Crystal	Symmetry	Case	Functional	Remark	Result
MoSSe	Pnma	two-dimensional structure, 3 layers	rVV10	-	VBM depth below vacuum 5.30 eV
L21 FeCo2Si	-	aluminum substituting for silicon, 1 in 8	DFT-PBE	-	a-axis lattice constant 5.631 Å; avg. dopant–NN distance (8 neighbors) 2.478 Å; relative change in volume per atom 0.593 %
ordered In0.5Al0.5P	Cm	(0 1 0) surface, 10.0 Å film	PBE+D3(BJ)	doubtful: it includes the strain energy of another functional's geometry	specific surface energy 0.89 J/m^2
ScLuPCl	R3m	-	MACE-MPA-0 (machine-learned potential)	doubtful: it relaxed to a cell whose proportions differ from the given one's by over 8%	formation energy from the elements -1.52 eV atom⁻¹
A15 Nb3Sn	Pm-3n	neutral Sn vacancy, 32-atom cell	LAK	doubtful: the average over energy may be far from the value at the Fermi level itself, and can even change the other way	density of states N(E) averaged over approximately E_F ± 0.4 eV 1.077 states/eV per atom
ordered W0.25Mo0.75N	P-6m2	neutral missing nitrogen atom (next to 3 Mo and 3 W), 32-atom cell, from the pure elements	PET-OMat-S (machine-learned potential)	-	ΔE_f 1.44 eV
BaSrTi2O6	I4mm	neutral O vacancy (5-fold site), 30-atom cell, from the pure elements	DFT-PBEsol	-	ΔE_f 5.49 eV
SiC (carborundum)	I-4m2	bismuth substituting for silicon, under +0.5% of biaxial strain in the (001) plane, 1 in 16	DFT-PBE	doubtful	energy of substitution 5.73 eV
AlB2 (aluminium diboride)	P6/mmm	(11-20) surface, 9.0 Å film	rSCAN	-	density of states N(E) averaged over approximately E_F ± 0.2 eV 0.166 states/eV per atom
GeBiSbTe4	R3m	-	rev-vdW-DF2	-	a-axis lattice constant 4.325 Å; unit-cell edge length c 41.18 Å; density 6.822 g/cc; mean NN distance 3.030 Å; mean spacing of neighbouring layers 13.73 Å
CuInO2 (copper indium oxide)	R3m	(11-20) surface, 7.0 Å film	vdW-DF-cx	-	EA 4.55 eV
Pb4TeSe3	Pm-3m	Al substituting for Pb (next to 4 Se and 2 Te), 1 in 16	DFT-HSE06	doubtful	net magnetic moment of the simulation cell (spin only) 0.252 Bohr magnetons; highest spin moment of any atom 0.086 Bohr magnetons